Computed values

Formula, Space group, System, Functional, Remark, Result
zinc-blende ZnSe, F-43m, "N on Se's site next to a vacancy of Se, charge +1, Cs symmetry, local vibrational mode: the highest of 4, mainly a stretch of Zn-N", HSE06 at r2SCAN's lattice, the structure may be metastable in r2SCAN, "harmonic wavenumber (64-site cell, one k-point) 618 cm-1"
tin silicate model compound Si(OH)₃-OSn(OH)₃ undergoing Si–O cleavage by OH⁻ in aqueous medium, -, "3 further explicit waters, etchant at 1 mol/L, associative path", ωB97M-V/SMD//B3LYP-D4, "this method missed its lab check; includes the metal's uptake of water; the metal may hold too few waters; forms with a further bridge, which can be much lower, were left out", electronic energy of the reactant complex relative to the separated reactants -187.6 kJ/mol; electronic energy of the first transition state relative to the separated reactants (Si-O forms and H transfer) -117.5 kJ/mol; electronic energy of the intermediate relative to the separated reactants (adduct) -152.2 kJ/mol; electronic energy of the second transition state relative to the separated reactants (Si-O breaks) -144.1 kJ/mol; electronic energy of the product complex relative to the separated reactants -175.5 kJ/mol
polar orthorhombic (Pca21) Hf₀.₅Zr₀.₅O₂ with Sc on 6.25% of the cation sites and H on 3.12% of the anion sites, -, "stress-free, one quasi-random Hf15Zr15Sc2O62H2 cell, single domain, axis 1 the long one and 3 along the polarization as counted from fluorite", HSE, not checked against measurements, elastic constant C44 90 GPa; elastic constant C55 85 GPa; elastic constant C66 122 GPa
monoclinic P21/c HfO₂ co-doped with Mg (6.25%) and Mo (6.25%) on the cation sublattice, -, "stress-free, one quasi-random Hf28Mg2Mo2O64 cell", r2SCAN+rVV10, -, effective coordination number of Mg 5.6; mean bond length of Mg 2.105 Å; effective coordination number of Hf 6.6; mean bond length of Hf 2.120 Å; effective coordination number of Mo 6.2; mean bond length of Mo 1.962 Å
"zinc-blende-structure ZnS(110), clean", -, "etch step COF2(g) → COF (on 1 S) + F (on 1 Zn) (COF2 breaking its C-F bond), 1.22 nm² cell", rev-vdW-DF2//r2SCAN+rVV10, not checked against measurements, adsorption energy before reaction (negative if bound) -0.41 eV; reaction energy (from the separated reactants to the product) 0.01 eV
amorphous indium gallium zinc oxide with an atomic ratio of In:Ga:Zn = 1:2:1, -, "36 Ga atoms, defect-free, quenched sample 7", r²SCAN, not checked against measurements; a learned potential made the glass, standard deviation over atoms of the initial-state Ga 1s shift 0.22 eV; lowest initial-state Ga 1s binding-energy shift (relative to their mean) -0.60 eV; highest initial-state Ga 1s binding-energy shift (relative to their mean) 0.31 eV
4H-SiC, P63mc, "B on Si's site next to Ge on Si's site, 4H polytype, charge 0, spin 1/2, on the hexagonal site of Si and the hexagonal site of Si, about C1 symmetry, nucleus: C with 4 Si at 1.88 to 1.89 Å, 2.96 Å from the atom with the most spin", PBEsol on HSE06 geometries, -, isotropic ¹³C hyperfine coupling a 9.52 MHz; axial ¹³C hyperfine coupling b (A∥ = a + 2b) 4.98 MHz; net spin on the atom (in its Voronoi cell) 0.046 electrons
clean Si(001) (2×1) with two atomic layers of Ge on top, -, "neutral Pb atom on Si's site, 2.36 nm² cell", r2SCAN+rVV10, this method missed its lab check, segregation energy from the ninth atomic layer to the third atomic layer (between the dimer rows) (negative if favourable) -0.40 eV; segregation energy from the ninth atomic layer to the fourth atomic layer (between the dimer rows) (negative if favourable) -0.23 eV; segregation energy from the ninth atomic layer to the fourth atomic layer (under a dimer row) (negative if favourable) -0.02 eV; segregation energy from the ninth atomic layer to the sixth atomic layer (negative if favourable) -0.04 eV
GaN (gallium mononitride), -, "complex of a Si atom occupying a Ga lattice site and a Mg atom occupying a Ga lattice site, charge 0, C1 symmetry, atom: the defect's Si, with 4 N as neighbours", r²SCAN, -, "single-atom (Einstein) wavenumber (stiffest axis, with all other atoms held) 571 cm-1; single-atom (Einstein) wavenumber (middle axis, with all other atoms held) 531 cm-1; single-atom (Einstein) wavenumber (softest axis, with all other atoms held) 521 cm-1"
wurtzite ZnO with 25% Cd on the cation sublattice, -, "(0001) film at +3% biaxial strain, one quasi-random Zn36Cd12O48 cell, uniform polarization reversal through the layered hexagonal structure", GGA-PBEsol, the same calculation in r2SCAN+rVV10 missed its lab check; real films switch at far lower fields, intrinsic coercive field from the path's steepest slope (forward) 14.6 MV/cm; intrinsic coercive field from the path's steepest slope (backward) 14.3 MV/cm
CH₃CO* → CH₃C* + O* on Ir(100), -, -, r2SCAN+rVV10//rev-vdW-DF2, not checked against measurements, reaction energy (each species adsorbed separately) -0.14 eV
Al-N bond breaking by H₂SO₄(aq) in AlN modeled as an Al(OH)₂(H₂O)-NHAl(OH)₂(H₂O) cluster, -, "3 further explicit waters, etchant at 1 mol/L, its parts already together, a path on which the metal first binds the new group", r2SCAN-D4/SMD//B3LYP-D4, "this method missed its lab check; the change with temperature is unreliable; the metal has fewer neighbors than in many solids, so may react far more easily than its film; the metal may hold too few waters; ωB97M-V's barriers on metals are below measured ones; forms with a further bridge, which can be much lower, were left out", "log10 of the Eyring rate per bond in s⁻¹ (80 °C, 1 mol/L of preassociated etchant) 3.3; log10 of the Eyring rate per bond in s⁻¹ (160 °C, 1 mol/L of preassociated etchant) 5.2"
GeTe (germanium(II) telluride), R3m, "polar rhombohedral structure, in biaxial tension in (0001), equal strains in the plane, free along its normal", r²SCAN, past the first instability in r2SCAN, mean in-plane true stress (at 4% biaxial strain) 3.31 GPa; mean in-plane true stress (at 6% biaxial strain) 4.66 GPa; mean in-plane true stress (at 8% biaxial strain) 5.83 GPa; mean in-plane true stress (at 10% biaxial strain) 6.80 GPa; mean in-plane true stress (at 12% biaxial strain) 7.59 GPa; mean in-plane true stress (at 14% biaxial strain) 8.21 GPa
fluorinated m-HfO₂(1̄11) (18.3 F nm⁻²) after 4.6 nm⁻² O → 2 F exchanges, -, "one impact of a neutral 25 eV Ar atom, incident along the normal, on a line that passes 0.85 Å from F 2.1 Å below the top and 1.61 Å from Hf 2.9 Å below the top, slab at 0 K, depths below the host's highest atom, negative above it", r2SCAN molecular dynamics, "the total energy wasn't well conserved; one trajectory, not a mean", kinetic energy of the slab (at 1.2 fs) 0.00 eV; kinetic energy of the slab (at 7.1 fs) 0.00 eV; kinetic energy of the slab (at 13 fs) 0.00 eV; kinetic energy of the slab (at 18.9 fs) 0.00 eV; kinetic energy of the slab (at 24.8 fs) 0.04 eV; kinetic energy of the slab (at 30.9 fs) 0.84 eV
Ga vacancy with added 2 H near the interface of Al2O3 on As-terminated In0.5Ga0.5As(001), -, "5.4 Å into the In0.5Ga0.5As from interface 1, the upper As-terminated (001) face of In0.5Ga0.5As against Al2O3", HISS, one site in one model; shallow levels aren't counted, stable charge with the Fermi level at the VBM of In0.5Ga0.5As 1 e; stable charge with the Fermi level at the CBM of In0.5Ga0.5As -1 e
BCl₃ on clean Ni(100), -, "coverage 1.04 per nm², intact", vdW-DF2, "at best metastable, as a reacted form is lower in r2SCAN+rVV10", shortest bond from adsorbate B to surface Ni 2.16 Å
standard-density a-SiO₂ network prepared by the bond-switch technique, -, "one HF molecule, at one cell's lowest site, centred 2.64 Å from the nearest atom of the undisturbed glass, closest contact H to O 1.75 Å", r2SCAN+rVV10, not checked against measurements; the glass is a bond-switching model, "solution energy (from the free gas, negative if bound) -0.50 eV; zero-point correction to the solution energy 0.07 eV"
"ZnEt2 adsorbed on fluorinated bixbyite Y2O3(111), with 9.3 F per nm²", -, "coverage 0.52 per nm², intact", HSE06-D3//r2SCAN+rVV10, not checked against measurements; one of several forms of this termination, adsorption energy (negative if bound) -1.07 eV
Si3N4 on the polar faces of GaN, -, N atom (bonded to 4 Ga at 1.93 to 1.97 Å; 3.2 Å from the defect's centre; 5.9 Å into the GaN from the interface at the N face (000-1) of GaN) at an N vacancy (charge -1; 6.0 Å into the GaN from the interface at the N face (000-1) of GaN) in a stack, HSE, one small model of the interface, intrinsic-atomic-orbital (IAO) charge of N (ground state) -0.85 e
amorphous Ga-Zn-O with Ga:Zn = 1:2, -, "O atom (bonded to 1 Ga and 3 Zn at 1.84 to 2.30 Å), defect-free, quenched sample 3", r²SCAN, such values missed their lab check; a learned potential made the glass, quadrupole coupling C_Q of ¹⁷O 3.26 MHz; field-gradient asymmetry η 0.61
3C-SiC (F-43m) with Zn on 1.56% of the C sites (7.6×10²⁰ cm⁻³), -, "periodic array of neutral dopants, at the undoped r2SCAN lattice, no spin-orbit coupling", LAK on r2SCAN geometries, not checked against measurements, share of the conduction band edge on Zn 1.8 %; spin splitting of the conduction band edge (minority minus majority) 0.020 eV
beta-trisilicon tetranitride, -, "complex of a P atom occupying a Si lattice site and a Mg atom occupying a Si lattice site, charge 0, spin 1/2, about C1 symmetry, nucleus: N with 3 Si at 1.74 to 1.77 Å, 2.81 Å from the atom with the most spin", r2SCAN on HSE06 geometries, -, quadrupole coupling eQVzz/h of ¹⁴N -1.23 MHz; net spin on the atom (in its Voronoi cell) 0.117 electrons
amorphous In-Ga-Zn oxide (In:Ga:Zn = 2:1:3), -, "In atom (bonded to 4 O at 2.01 to 2.14 Å), defect-free, quenched sample 6", HSE06 on r2SCAN geometries, "such values missed their lab check, which had only other elements; a learned potential made the glass", quadrupole coupling C_Q of ¹¹⁵In 368 MHz
the reaction cyclo[CCHCHCHCHCH]* → cyclo[CCCHCHCHCH]* + H* on Pt(111), -, -, optB88-vdW//rev-vdW-DF2, the same calculation in rev-vdW-DF2 missed its lab check, activation barrier from the adsorbed reactant 0.72 eV
InN (indium mononitride), -, "W atom occupying an In lattice site, charge +3, no free-carrier scattering, averaged over directions", HSE06 (partly with r2SCAN force constants) + T-matrix and Boltzmann transport, "the same calculation in r2SCAN missed its lab check on dopants that give free carriers; the defect's scattering is probably a little low; from a small supercell, whose images affect the defect strongly", threshold defect concentration (lowering the lattice thermal conductivity at 300 K by 10%) 3e+18 cm⁻³; threshold defect concentration (lowering the lattice thermal conductivity at 300 K by 50%) 5.6e+19 cm⁻³
amorphous indium gallium zinc oxide with an atomic ratio of In:Ga:Zn = 4:2:3, -, "Zn atom (bonded to 4 O; to 5 O without the defect; 2.50 Å from the defect) at an O vacancy holding one H (charge -1; as H on metal; the missing O was bonded to 1 In, 1 Ga and 1 Zn; nearest metals Ga at 1.8 Å, Zn at 2.5 Å, In at 2.6 Å, Zn at 3.0 Å and In at 3.5 Å)", r²SCAN, "such values missed their lab check; a learned potential made the glass; it may ionize in a larger cell; metals trap two of the electrons, and in HSE06 such forms are almost never as stable as charge +1", quadrupole coupling C_Q of ⁶⁷Zn 48.0 MHz; field-gradient asymmetry η 0.21
amorphous indium gallium zinc oxide with an atomic ratio of In:Ga:Zn = 1:4:1, -, "In atom (bonded to 5 O; 3.87 Å from the defect) at an O vacancy (charge 0; the missing O was bonded to 3 Ga; nearest metals Ga at 1.4 Å, Ga at 1.7 Å, Ga at 2.4 Å, Ga at 3.5 Å and In at 3.6 Å)", r²SCAN, "such values missed their lab check, which had only other elements; a learned potential made the glass", quadrupole coupling C_Q of ¹¹⁵In 123 MHz; field-gradient asymmetry η 0.07
reaction Co(Me-amd)2* → Co(CH3NC(CH3)NCH2)(Me-amd)* + H* on Co/Si-terminated CoSi(100) precovered with 5.1 CH3 per nm², -, "1.56 nm² cell, Me-amd: N,N'-dimethylacetamidinate", harmonic transition-state theory on RPBE//rev-vdW-DF2, "may be too fast, as any rise to the separated fragments isn't counted", "log10 of the reaction probability per collision from the gas (300 °C, if the layer doesn't block it) -27.8"
(0001)-oriented α-Al₂O₃ with its surface hydroxylated to 15.3 bridging OH per nm², -, "surface O atom (bonded to H and 2 Al, and to Al of the adsorbate; donating an H bond to O; 0.1 Å above the adsorbate-free surface's top heavy atom) beside the adsorbed product of the step O-AlEt2* + H2O2 → O-AlEt(OEt)* + H2O (earlier: AlEt3 monomer binds at O-H and loses Et as C2H6), coverage 0.73 per nm²", r2SCAN on r2SCAN+rVV10 geometries, the product may have lower forms, "Bader charge of O (ground state) -1.56 e; Bader charge of O (with the core hole, counting its charge) -0.94 e"
silicon–chlorine bond cleavage by NH₃ in aqueous media on a halogen-etched silicon surface modeled as a Si(SiH₃)₃–Cl cluster, -, "3 further explicit waters, etchant at 1 mol/L, associative path", ωB97M-V/SMD//B3LYP-D4, "this method missed its lab check; rough, as its top isn't a saddle", "Gibbs energy barrier at 25 °C (largest rise from the reactants or any minimum reached first) 39.3 kJ/mol; log10 of the Eyring rate per bond in s⁻¹ (25 °C, 1 mol/L of etchant) 5.9; log10 of the second-order Eyring rate constant per bond in L mol⁻¹ s⁻¹ (25 °C, dilute limit) 5.9"
interstitial H in amorphous Ga-Zn oxide (Ga:Zn = 5:1), -, "174-atom sample no. 7, Fermi level at the conduction band minimum, against ½H2", HSE06 (relaxed in HSE06), a learned potential made the glass; not checked against measurements, formation energy at the most stable site (charge +1) -0.08 eV
Si (elemental silicon), -, "complex of Li in an interstitial position and Pt on a lattice site, charge 0, spin 1/2, about C1 symmetry, nucleus: Pt with 4 Si at 2.34 to 2.36 Å and 1 Li at 2.50 Å, part of the defect and with the most spin", r2SCAN on HSE06 geometries, "transition-metal guests' couplings missed their lab check; the ground state is unsure; much of the isotropic part may be the PAW potential's error; the orbital term is left out, and may be large; in a test radical the isotropic part was over 25% off the all-electron value", isotropic ¹⁹⁵Pt hyperfine coupling a -331 MHz